* hexagonal InGaO3 in P63/mmc: HSE06 hybrid DFT E_f -1.8 eV per atom
* PdGeSe₄ in P2/m: MS-B86bl (remark: doubtful: it includes the strain energy of another functional's geometry) E_f -0.2 eV per atom
* Cs2OsCl5Br in I4mm: r2SCAN meta-GGA E_f -1.4 eV per atom
* HfTiNi₈ in P4/m: HSE06 hybrid DFT E_f -0.2 eV per atom
* CaTcF6 in Fm-3m: SevenNet-l3i5 (machine-learned potential) E_f -2.9 eV per atom
* Y₂ScAg in P4/mmm: r2SCAN+rVV10 E_f -0.1 eV per atom
* manganese dicyanamide in P4₂/mnm: r2SCAN meta-GGA (remark: not the ground state) E_f 0.1 eV per atom
* TaMo in C2/m: MACE-MPA-0 (machine-learned potential) E_f -0.2 eV per atom